Computed values

* amorphous InGaZnO4 of low density (5.53 g/cm³), In atom (neighbours O at 2.06, 2.07, 2.07 and 2.08 Å; nearest metal In at 3.26 Å; 2.54 Å from the defect) at an O vacancy (charge +1; the missing O was bonded to 4 In; nearest metals In at 2.2 Å, In at 2.3 Å, In at 2.5 Å, In at 2.5 Å and Ga at 3.5 Å): LAK on r²SCAN geometries (remark: a learned potential made the glass; this form is never the stable one in HSE06) net s spin on the atom (in its PAW sphere) 0.001 electrons, net p spin on the atom (in its PAW sphere) -0.001 electrons, net d spin on the atom (in its PAW sphere) 0.000 electrons
* HF₂⁻-mediated Ge–Ge scission of Ge(GeH₃)(SiH₃)(OH)-GeH₃ (a cluster representing SiGe) in aqueous medium, adduct-free direct pathway, 1 M etchant, 3 added explicit waters: ωB97M-V/SMD//B3LYP-D4 (remark: this method missed its lab check; no saddle was found, so a constrained structure stands in for it) Gibbs energy of the first transition state relative to the separated reactants (Ge-F forms and Ge-Ge breaks, 25 °C) 121.5 kJ/mol